Simulation summary

DD-PBE0 on HSE06 geometries gives the V_O-C_O complex in ordered Hf0.5Zr0.5O2 in Pc, no. 7 (polar orthorhombic phase, Hf and Zr in alternate (001) planes, charge +3, spin 1/2, on the O site with 1 Hf and 2 Zr at a mean 2.11 Å and the O site with 2 Hf and 1 Zr at a mean 2.11 Å, about C1 symmetry, nucleus: Zr with 6 O at 2.04 to 2.28 Å and 1 C at 2.27 Å, 2.27 Å from the atom with the most spin) a quadrupolar coupling constant of ⁹¹Zr of -63.7 MHz and a Voronoi spin population of the atom of 0.053 electrons.

DD-PBE0 on HSE06 geometries gives a N_O center in cubic yttrium oxide in Ia-3, no. 206 (charge +2, spin 1/2, about C1 symmetry, nucleus: Y with 6 O at 2.16 to 2.56 Å, 3.43 Å from the atom with the most spin, mean of 2 alike) a Voronoi spin population of the atom of 0.004 electrons.

hybrid DFT (HSE06) predicts that a Hf atom (bonded to 6 O at 1.98 to 2.16 Å; 1.9 Å into the amorphous HfO2 from the interface) in a stack of HfO2 on Ga-terminated GaAs(001) (remark: one small model of the interface) has a Hf IAO charge (ground state) of 1.55 e.

HSE06 on r2SCAN+rVV10 geometries gives Ce:HfO2 (monoclinic P21/c, 12.5% cation substitution, adjacent cation planes ⊥ polar-phase a axis filled in sequence) (σ = 0, Hf28Ce4O64 supercell) (remark: not checked against measurements) a calculated band gap (counting any defect levels) of 3.87 eV.

r2SCAN+rVV10//rev-vdW-DF2 predicts that the reaction AlH3(N(CH3)3)* → AlH3* + N(CH3)3* on Al/Ni-terminated NiAl(110) precovered with 22.4 Ni per nm² (0.94 nm² cell) (remark: the same calculation in rev-vdW-DF2 missed its lab check on clean surfaces' barriers; the barrier may be far too high, as the path may not begin at the reactant's lowest pose; may include the slab's own magnetism; only an estimate, as no saddle converged; the clean surface's value is doubtful) has a coverage-induced shift of the transition-state energy from its clean-surface value, both relative to the gas phase of -0.86 eV.

LC-ωPBE-D3(BJ)/SMD//B3LYP-D4 predicts that the transformation of NH3 plus SiBr(SiH3)3 into HBr plus Si(NH2)(SiH3)3 under aqueous conditions (1 M undissociated species in pure water, implicit solvent only) (remark: checked against only a few measurements) has a reaction free energy at 25 °C of 60.4 kJ/mol.

BEEF-vdW on rev-vdW-DF2 geometries gives an ordered monolayer of the silanetriol C12H12O3Si (O-H* + R-Si(OH)3 → O-Si(OH)2R* + H2O, R = biphenyl-4-yl) on α-Al2O3(0001) (hydroxylated, 15.3 μ-OH/nm²) (remark: this kind of calculation missed its lab check; the silanes aren't cross-linked) a more stable of the coverages 3.41 and 5.11 by energy per molecule of 3.41 molecules/nm².

LDA on r2SCAN+rVV10 geometries predicts that a P4mm BaTiO3(001) ferroelectric capacitor with SrO-terminated SrIrO3(001) top and bottom electrodes in short circuit (TiO2-terminated film of 17 cation planes, cubic perovskite SrIrO3 electrodes coherently strained to the film, sharp interfaces, monodomain) (remark: the same calculation in r2SCAN+rVV10 missed its lab check; a band edge may be pinned at the Fermi level; includes any change in the interface's bonding) has a change in electron Schottky barrier height on polarization reversal (P away from minus toward the electrode) of 0.57 eV.

PBEsol on HSE06 geometries gives the model's 2 O atoms bonded to two In and one Hf in the amorphous In3GaZn2O8 in a stack of amorphous HfO2 on amorphous In3GaZn2O8 (remark: atoms' shifts narrowly missed their lab check; one small model of the interface) an average initial-state O 1s core-level shift relative to the mean binding energy inside the amorphous In3GaZn2O8 of -0.12 eV, a minimum O 1s binding-energy shift in the initial-state approximation, referenced to the mean line inside the amorphous In3GaZn2O8 layer of -0.33 eV and a highest initial-state O 1s CLS from the average line in the interior of the amorphous In3GaZn2O8 of 0.09 eV.

ωB97M-V/C-PCM//B3LYP-D4 gives the aqueous cleavage of the Si-Si bond of Si(OH)-Si at a corner of a ten-atom cage cut from silicon and capped with H, as on a (111) face (a cluster model of silicon) by water (competing direct path, no adduct formed, not the lowest path found, 3 extra explicit waters, pure water) (remark: this method missed its lab check) a Gibbs free energy of activation ΔG‡ at 25 °C for the greatest climb from the reactants or any previously reached minimum of 113.6 kJ/mol.

transition-state theory on optB88-vdW//r2SCAN+rVV10 gives tricarbonyl(trimethylenemethane)ruthenium adsorbed on a full inhibitor layer of butylphosphonic acid (bound by BuPO3H2 + H* → PC4H10O3* + H2; 5.1 per nm²), less one molecule per cell, on Si(100)-2×1:H, with a single H on every dimer atom (10 Pa gas pressure, 1.18 nm² cell) (remark: not checked against measurements; with estimated vibrations) a log10 θ_mol,eq (fractional, non-reactive) at 250 °C of -6.9.

ωB97M-V//ωB97X-D3(BJ) gives gaseous TiCp2 (name: bis(cyclopentadienyl)titanium) (remark: the singlet is spin-contaminated, so the true gap is probably about twice this) a ΔE_elec(singlet − triplet) of 0.27 eV.

r2SCAN-D4//PBE0-D3(BJ) predicts that gaseous VCl2 has a spin-state splitting EBS-doublet − E_quartet of 76.1 kJ/mol.

DFT (r2SCAN) predicts that W on V's site in VN in P-6m2 (rich limits set by the pure elements or spontaneous vacancies, ignoring other compounds) (remark: not checked against measurements) has a solution energy of W under V-rich conditions, relative to bulk W of 1.34 eV and a solution energy of W under N-rich conditions, relative to bulk W of -1.37 eV.

B3LYP-D4/C-PCM predicts that the third transition state in the aqueous cleavage of the Si-N bond of Si(OH)2-NH in the ring Si(OH)2NH(SiH2NH)3 (a cluster model of silicon nitride) by water (3 further explicit waters, in pure water, associative path; at this point: Si-N breaks) has a Si–N(leaving group) distance of 2.376 Å and an abs(ν_imag) of 164 1/cm.

r2SCAN-D4//PBE0-D3(BJ) predicts that the gas-phase reaction [Ga(OH)]2 → 2 Ga(OH) (remark: not checked against measurements) has a 298 K dissociation enthalpy of 120.2 kJ/mol.

G₀W₀@r2SCAN + r2SCAN+rVV10 relaxation energies gives a F_i center in alpha-arsenic triselenide (remark: a lower state may be missing; not converged with the cell's size; not checked against measurements) a (+/-) transition level above the valence band of 0.71 eV.

r2SCAN-D4//ωB97X-D3(BJ) gives the gas-phase ion-pair formation e⁻ + TaH2Cl → TaH2⁺ + Cl⁻ + e⁻ (remark: not checked against measurements) a thermochemical threshold at 0 K of 9.18 eV.

r2SCAN+rVV10 predicts that 3-hexyne adsorbed on amorphous WO3 with 4.1 OH per nm² (a model of tungsten's native oxide) (1.46 nm² cell) (remark: one patch of a glass that a learned potential made) has a d(C_ads–H_surf), shortest of 2.06 Å and a net Bader charge of the adsorbed molecule of 0.10 e.

DFT (r2SCAN) predicts that Al migration by the vacancy mechanism in Nb in Im-3m (path: the lowest for long-range travel, on Nb's site, paired with a vacancy of Nb) (remark: an unconfirmed saddle) has an activation barrier for hopping of 0.79 eV.

CCSD(T)//ωB97X-D3(BJ) predicts that vapor-phase CoF(CO) splitting into neutral CoF and CO fragments (remark: not checked against measurements; a ground state's spin is unsure) has an energy required to break the bond at T = 0 K of 2.07 eV.

r2SCAN ΔSCF on r2SCAN+rVV10 geometries predicts that a Cl atom (in BCl2; bonded to B) of reacted BCl3 (split into BCl2 (on Ir) and Cl (on Ir)) on bare Ir(111) surface (coverage 0.98 × 10¹⁴ cm⁻²) (remark: its lab check passed, but had no case like this; other products may be lower) has a BE(Cl 2p3/2) relative to the Fermi edge with single-line experimental calibration of 199.17 eV.

PBE0-D3(BJ) on r2SCAN+rVV10 geometries gives one CO molecule in SiO2 glass of ordinary density modelled by the bond-switching method (in the ring of 7 Si and 7 O forming one cell's limiting constriction, whose centre lies 2.36 Å from the nearest atom of the undistorted network, shortest contact 2.57 Å for C···O) (remark: not checked against measurements; the glass is a bond-switching model) a percolation barrier for permeation through the glass, measured from the free gas of 0.47 eV and an overall diffusion barrier along the optimal minimum-energy path (MEP) through the glass, referenced to the lowest-energy site of 0.75 eV.

r2SCAN+rVV10 on r2SCAN geometries predicts that an Li atom dissolved interstitially in amorphous ZrO2 (charge q = +1, average of all cells) (remark: not checked against measurements; a learned potential made the glass) has an Em for migration 10 Å away from the lowest-energy site of 2.29 eV.

HSE06 on r2SCAN geometries gives Be on Ga's site at the intrinsic stacking fault on (111) in GaN in F-43m (charge -1) (remark: not checked against measurements) a dopant segregation energy at the site closest to the fault plane, taken from the side of the polar fault with the lower dopant energy, negative values meaning segregation is favored of 0.090 eV and a minimum segregation energy over sites near the planar fault, for the side of the polar fault on which the defect has the lower energy, negative if bound to the fault of -0.005 eV.

r2SCAN-D4//ωB97X-D3(BJ) predicts that the gas-phase atomization of OsF to Os + F (remark: not checked against measurements; includes a large, rough spin-orbit shift) has an energy required to break the bond at T = 0 K of 4.81 eV.

transition-state theory on rev-vdW-DF2//r2SCAN+rVV10 gives the reaction [CHO2]* + Hf(NMe2)4 → NMe2* + [CHO2]Hf(NMe2)3* (Hf(NMe2)4 = tetrakis(dimethylamido)hafnium) at a full inhibitor layer of HCOOH (bound by HCOOH → CHO2* + ½ H2; 7.6 per nm²) on pristine Ru(0001) (10 Pa gas pressure, 1.57 nm² cell) (remark: not checked against measurements; an inhibitor lifts off the surface, over an unknown barrier; includes a rearrangement of the surface; with estimated vibrations) a common logarithm of the forward reaction rate coefficient (per second, from the adsorbed state) at 250 °C of -12.3.

rev-vdW-DF2 predicts that gaseous Zn(C10H23B2N2)2 (C10H23B2N2 has SMILES CB1[C-](C)B(C)N(C(C)C)N1C(C)C) (from the crystal with space group P-1, 3 formula units per primitive cell, an ordered model of a disordered crystal) has a net dipole moment of 1.06 D, a Zn-B bond length (avg.) of 2.430 Å and a Zn-C bond length (avg.) of 2.014 Å.

rev-vdW-DF2 gives CHNC(ads) on CoSi(100) with Co/Si termination a smallest bond length between C of the adsorbate and Co of the surface of 1.81 Å, a smallest bond length between C of the adsorbate and Si of the surface of 1.90 Å, a maximum C-N bond length within the adsorbate of 1.40 Å and a d_C–H of the adsorbed species of 1.10 Å.

r2SCAN+rVV10//rev-vdW-DF2 gives RuH2(PF3)3* → RuH(PF3)3* + H* on the Al-terminated RuAl(100) surface (remark: this method puts whole depositions too far uphill) a ΔEr (each adsorbed species calculated separately) of -0.97 eV.

HSE06-D3(BJ)//r2SCAN+rVV10 predicts that the reaction HfCl4 → HfCl3* + Cl* at a full inhibitor layer of benzenethiol (bound by PhSH + OH* → C6H5S* + H2O; 4.2 per nm²) on amorphous HfO2 surface bearing 6.7 OH groups per nm² (1.19 nm² supercell) (remark: not checked against measurements; one patch of a glass that a learned potential made) has an apparent activation energy relative to the separated reactants of 0.17 eV, an activation barrier from the adsorbed state of 0.93 eV, a ΔETS = ETS(with inhibitor) − ETS(without inhibitor), best site on each surface of 2.53 eV and an energy of the adsorbed products relative to the separated reactants of -0.09 eV.

B2GP-PLYP-D3(BJ)//ωB97X-D3(BJ) predicts that vapor-phase FeCl2(CO)3 splitting into neutral FeCl2(CO)2 and CO fragments (remark: not checked against measurements; a ground state's spin is unsure) has an energy required to break the bond at T = 0 K of 0.18 eV.